DFT results

Formula & Space group & Case & Theory & Remark & Calculated Eg [eV] & measured \\
\hline
tetragonal NbRu2Pt & P4/mmm, No. 123 & - & DFT-HSE06 & - & 0.00 & - \\
orthorhombic B2PSb & Pmc21, No. 26 & - & r2SCAN+rVV10 & - & 0.43 & - \\
orthorhombic Sr3SnTe4 & Pmm2, No. 25 & uniaxial strain ∥ [001]: +2%, transverse dimensions constant & DFT-HSE06 & - & 1.34 & - \\
tetragonal Sr2Pd4As3 & I-4m2, No. 119 & under 4 GPa pressure & DFT-PBEsol & - & 0.00 & - \\
InSbSe4 & P-1 & - & rVV10 & - & 0.00 & - \\
CO2 & Pa-3 & - & evGW0@r2SCAN & - & 11.26 & - \\
trigonal AgSnSb & P3m1, No. 156 & under biaxial strain of +1% in the (0001) plane & DFT-HSE06 & - & 0.00 & - \\
tetragonal dizinc titanate (Zn2TiO4) & I4/mmm, No. 139 & - & HSE03 & - & 1.84 & Zn2TiO4 (cubic inverse spinel, Fd-3m): optical gap 3.56 eV (direct Tauc plot, phase assigned within multiphase powder, diffuse reflectance Tauc plot) \\
GaPbBi2 & Fm-3m & - & AM05 & - & 0.00 & - \\
tetragonal Cs2BaSrTe2F2 & P4mm, No. 99 & under 3 GPa pressure & GW (G0W0@HSE06) & - & 2.64 & - \\
orthorhombic Ag2CdSnS2Se2 & Ama2, No. 40 & - & TASK & - & 0.00 & - \\
SrTaH7 & P21/m & at 9 GPa & HSEsol & - & 1.81 & - \\
PbBi2O6 & P-31m & - & DFT-HSE06 & - & 1.23 & optical gap 1.92 eV (PbSb2O6 type, diffuse reflectance) \\
rhombohedral KGdSSe & R3m, No. 160 & - & DFT-HSE06 & - & 2.61 & - \\
hexagonal Mn4AlC2As & P-6m2, No. 187 & magnetic ordering: ferromagnetic & DFT-PBEsol & - & 0.00 & - \\
Cu2ZnGeSTe3 & Cm & - & DFT-HSE06 & doubtful & 0.50 & - \\
monoclinic ZrSn2PtSe8 & P2/m, No. 10 & under 4 GPa pressure & HSE12 & - & 0.70 & - \\
ScFeNiGe2 & I-4m2 & - & OFR2 & - & 0.00 & - \\
Fe2Ag3Ge & P63/mmc & - & DFT-PBEsol & - & 0.00 & - \\
TiPt3Au2 & Cmmm & - & WC & - & 0.00 & - \\
BaLaMn2S5 & P4/mmm & +0.75% biaxial strain in the (001) plane & DFT-HSE06 & - & 0.00 & - \\
Co5PtCu & I4mm & - & DFT-HSE06 & - & 0.00 & - \\
Mo2TaSnS8 & Amm2 & - & HSE06+D3(BJ) & - & 0.00 & - \\
orthorhombic Sn3GeO8 & Immm, No. 71 & under biaxial strain of -1.6% in the (001) plane & AM05 & - & 1.39 & - \\